Computed values

Crystal  Space group  System  Theory  Remark  Result
fourth transition state in the aqueous cleavage of the Si-N bond of Si(NHSiH3)(NH2)2-NH2 (a cluster model of silicon nitride) by HF with H3PO4  -  3 further explicit waters, etchant at 1 mol/L, its parts already together, associative path; at this point: Si-O breaks and H transfer  ωB97M-V/SMD//B3LYP-D4  -  Si-N Wiberg bond order (bond to the leaving group) 0.50; intrinsic atomic orbital charge on the central Si 1.75 e; intrinsic atomic orbital charge on the leaving N -0.75 e
bare NiAl(110)  -  ordered monolayer of the carboxylic acid C12H25NO2 (R-COOH → RCOO* + ½ H2, R = 11-aminoundecyl), 4.33 molecules per nm², 1 per cell  r2SCAN+rVV10 on rev-vdW-DF2 geometries  not checked against measurements  reaction energy per molecule (from the uncoated surface and the gas, negative if favourable) -2.52 eV; work function of the uncoated surface 4.86 eV
gaseous HfF4(py)  -  name: tetrafluoro(pyridine)hafnium  G0W0@ωB97X-D3(BJ)//ωB97X-D3(BJ)  not checked against measurements  binding energy of occupied level 1 (counted from the highest, with levels of like energy grouped) 10.7 eV; binding energy of occupied level 2 (counted from the highest, with levels of like energy grouped) 11.6 eV; binding energy of occupied level 3 (counted from the highest, with levels of like energy grouped) 12.1 eV; binding energy of occupied level 4 (counted from the highest, with levels of like energy grouped) 13.8 eV; binding energy of occupied level 5 (counted from the highest, with levels of like energy grouped) 14.1 eV; binding energy of occupied level 6 (counted from the highest, with levels of like energy grouped) 14.2 eV
gaseous nPrOH  -  name: 1-propanol  binary-encounter-Bethe (BEB) theory on G0W0 levels//ωB97X-D3(BJ)  not checked against measurements  total electron-impact ionization cross section at 100 eV 10.6 Å²; total electron-impact ionization cross section at 200 eV 8.55 Å²; total electron-impact ionization cross section at 500 eV 5.07 Å²; total electron-impact ionization cross section at 1000 eV 3.09 Å²
monoclinic ZrO2  P21/c  Ag on Zr's site, charge +2, spin 1/2, about C1 symmetry, nucleus: O with 1 Ag at 2.02 Å and 2 Zr at 2.18 to 2.26 Å, 2.63 Å from the atom with the most spin  HSE06 hybrid DFT  a lower, rearranged state exists  isotropic ¹⁷O hyperfine coupling a -7.71 MHz; axial ¹⁷O hyperfine coupling b (A∥ = a + 2b) -8.08 MHz; quadrupole coupling eQVzz/h of ¹⁷O -11.8 MHz; field-gradient asymmetry η 0.35; net spin on the atom (in its Voronoi cell) 0.048 electrons; net s spin on the atom (in its PAW sphere) 0.001 electrons
MoO2Br2 adsorbed on Mo(110) precovered with 23.2 B per nm²  -  1.12 nm² cell  rev-vdW-DF2  a ligand has nearly left the adsorbed molecule  net Bader charge on the adsorbate -1.10 e; work function change on adsorption 0.37 eV
gaseous NbCl5(NHMe2)⁺  -  doublet, in loosely held pieces, cation of: pentachloro(dimethylamine)niobium  ωB97X-D3(BJ)  -  Hirshfeld charge on the Nb atom 0.76 e; least positive Hirshfeld charge on one Cl atom -0.22 e; most positive Hirshfeld charge on one Cl atom -0.05 e; Hirshfeld spin population on the Nb atom 0.00; Hirshfeld spin population on each Cl atom 0.00
bare m-HfO2(001) surface  -  S atom (bonded to 2 H, and to Hf of the surface; donating an H bond to O) of intact adsorbed H2S, coverage 0.95 per nm²  PBEsol ΔSCF on r2SCAN+rVV10 geometries  its lab check passed, but had no case like this; the surface is metastable, as it has a lower form; at best metastable, as a reacted form is lower  core-level S 2p3/2 binding energy (from the vacuum level of the adsorbate-free surface, calibrated to one measured line) 169.41 eV
adsorbed RhCl3 on Rh(111) with preadsorbed C2H5 at 5.0 per nm²  -  1.01 nm² cell  rev-vdW-DF2  an adsorbed state may be short-lived; it may split as it lands  net Bader charge on the adsorbate -0.78 e; work function change on adsorption 0.91 eV; highest harmonic wavenumber of the adsorbate 316 cm-1
dimerized Si(100) (2×1) fully covered by OH/H pairs, one per dimer, with the OH groups in line along one side of the row  -  Ta atom (bonded to 5 F, and to O of the surface) of intact adsorbed TaF5, coverage 0.85 per nm²  r2SCAN on r2SCAN+rVV10 geometries  the surface is metastable, as it has a lower form; less sure, as electrons probably drifted into a level that the hole pulls down  Bader charge of Ta (with the core hole, counting its charge) 2.99 e; adsorbate's gain of Bader electrons with the core hole (which overstates the charge transfer) 0.57
pseudomorphic Si on Si0.75Ge0.25(001)  -  Si atom (bonded to 4 Si at 2.35 to 2.37 Å; 2.9 Å from the defect's centre; 7.6 Å into the Si0.75Ge0.25 from the interface) at interstitial H (charge -1; 7.7 Å into the Si0.75Ge0.25 from the interface) in a stack  PBEsol ΔSCF on HSE06 geometries  atoms' shifts narrowly missed their lab check; one small model of the interface; the frozen core made Si's shifts 12% too large in test molecules  core-level Si 2p binding-energy shift (relative to the same atom without the defect) -0.23 eV; initial-state part of the Si 2p shift (relative to the same atom without the defect) -0.23 eV; final-state (screening) part of the Si 2p shift (relative to the same atom without the defect) 0.00 eV
wurtzite ZnO  P63mc  Cu on Zn's site next to S on O's site, charge 0, spin 1/2, about Cs symmetry, nucleus: Zn with 3 O at 1.96 Å and 1 S at 2.25 Å, 3.66 Å from the atom with the most spin, mean of 2 alike  r2SCAN on HSE06 geometries  the isotropic part lacks core polarization  isotropic ⁶⁷Zn hyperfine coupling a -3.40 MHz; axial ⁶⁷Zn hyperfine coupling b (A∥ = a + 2b) -0.34 MHz
amorphous SiO2 with 4.1 Si-CH3 per nm²  -  one impact of a neutral 15 eV Ar atom, incident along the normal, on a line that passes 0.98 Å from H 1.2 Å above the top and 1.54 Å from H 1.4 Å above the top, slab at 0 K  r2SCAN+rVV10 on r2SCAN geometries  not checked against measurements; a longer run might end differently; one trajectory, not a mean; a learned potential made the glass; too near zero to tell its sign  lasting energy change (of the relaxed slab holding the Ar and whatever left it, at rest, over the untouched slab and the free projectile) 0.03 eV
protolytic elimination of HCl from SiCl4 + CH3SH to form SiCl3SCH3 in the gas phase  -  -  ωB97X-D3(BJ)  -  reaction entropy at 298 K and 1 bar -2.6 J/(mol K); zero-point contribution to the reaction enthalpy -3.5 kJ/mol
amorphous gallium-zinc oxide (2:1 Ga:Zn)  -  O atom (neighbours Ga at 1.87 Å (which has 4 O), Ga at 1.89 Å (4 O), Ga at 2.04 Å (5 O); 3.32 Å from the defect) at an O vacancy with one H 2.5 Å away (charge -1; as H on metal; the missing O was bonded to 2 Ga and 2 Zn; the metals nearest to the vacant site are Zn at 1.6 Å, Ga at 2.1 Å, Ga at 2.2 Å, Zn at 2.4 Å and Ga at 3.6 Å)  LAK ΔSCF on r2SCAN geometries  not checked against measurements; a learned potential made the glass; metals trap two of the electrons; without the cell's charged background, about 0.2 eV higher per unit of positive charge  core-level O 1s binding-energy shift (relative to its element's mean in the defect-free film) 0.07 eV
amorphous In-Zn oxide (In:Zn = 1:1)  -  O atom (bonded to 1 In and 3 Zn; 2.93 Å from the defect) at an O vacancy holding one H (charge +1; as H on metal; the missing O was bonded to 1 In and 2 Zn; nearest metals Zn at 1.7 Å, Zn at 1.9 Å, In at 2.2 Å, Zn at 3.3 Å and Zn at 3.5 Å)  r2SCAN meta-GGA  not checked against measurements; a learned potential made the glass; without the cell's charged background, about 0.2 eV higher per unit of positive charge; with the core hole its sign may differ  initial-state O 1s binding-energy shift (relative to its element's mean in the defect-free film) 0.17 eV; initial-state O 1s binding-energy shift (relative to the same atom without the defect) 0.26 eV
amorphous indium-gallium oxide (1:2 In:Ga)  -  O atom (bonded to 2 In and 1 Ga at 1.89 to 2.13 Å), defect-free, quenched sample 7  HSE06 on r2SCAN geometries  such values missed their lab check; a learned potential made the glass  quadrupole coupling C_Q of ¹⁷O 5.74 MHz
oxygen vacancy in amorphous In–Nb–O (In:Nb = 5:1)  -  mean over sites  HSE06 (relaxed in HSE06)  a learned potential made the glass; not checked against measurements  lowest single-hop barrier (charge +2, the vacancy moves) 0.55 eV
beta-Ga2O3  C2/m  Cl on O's site next to Li on Ga's site, charge 0, spin 1/2, on the Ga site with 4 O at a mean 1.84 Å and the O site with 3 Ga at a mean 1.91 Å, about C1 symmetry, nucleus: Ga with 4 O at 1.83 to 1.86 Å, 3.28 Å from the atom with the most spin  HSE06 hybrid DFT  -  net spin on the atom (in its Voronoi cell) -0.002 electrons; net s spin on the atom (in its PAW sphere) -0.001 electrons; net p spin on the atom (in its PAW sphere) -0.002 electrons; net d spin on the atom (in its PAW sphere) 0.001 electrons
the aqueous oxidation of the Si-Si bond of SiF2-Si on an edge of a ten-atom cage cut from silicon and capped with H, as on a (100) face (a cluster model of silicon) by ClO⁻  -  3 further explicit waters, etchant at 1 mol/L, one-step oxidation  r2SCAN-D4/SMD//B3LYP-D4  this method missed its lab check; the change with temperature is unreliable; rough, as its top isn't a saddle; only the oxidant's O transfer was searched, and its Cl transfer may be much faster  log10 of the Eyring rate per bond in s⁻¹ (80 °C, 1 mol/L of etchant) 6.0
Pd2Si (dipalladium silicide)  P-62m, no. 189  C diffusing interstitially  r2SCAN meta-GGA  not checked against measurements; one hop wasn't confirmed by a DFT saddle, so a barrier may be higher  migration barrier for diffusion along [001] (without zero-point energy) 1.33 eV; migration barrier for diffusion along [001] (with zero-point energy) 1.33 eV
Ta2AlC  P63/mmc  N trapped at a vacancy of C, N next to 6 Ta, including the vacancy's formation, N taken from N2 gas, removed C referred to the pure element  r2SCAN meta-GGA  not checked against measurements  solution energy (without zero-point energy) -0.38 eV; solution energy (with zero-point energy) -0.36 eV
a-InGaZnO (In:Ga:Zn = 3:2:1)  -  O atom (bonded to 2 Ga and 1 Zn; 3.29 Å from the defect) at an O vacancy holding one H (charge +1; as H on metal; the missing O was bonded to 2 In, 1 Ga and 1 Zn; nearest metals Ga at 1.8 Å, Zn at 2.1 Å, In at 2.2 Å, In at 2.5 Å and In at 3.4 Å)  r2SCAN meta-GGA  such values missed their lab check; a learned potential made the glass  quadrupole coupling C_Q of ¹⁷O 5.56 MHz; field-gradient asymmetry η 0.20
Au/Zn(0001) (single adatom, B step, triangular microfacet)  -  -  DFT (PBEsol)  the same calculation in r2SCAN+rVV10 missed its lab check on metal adatoms; the adatom is metastable, as it's lower once it enters or rearranges the surface  adsorption energy at the step's foot, from the free atom (negative if bound) -3.716 eV